Simulation summary

Compound & Symmetry & Functional & Formation energy [eV per atom] \\
\hline
Ca$_{2}$OI$_{2}$ & Ibam & r2SCAN+rVV10 & -2.37 \\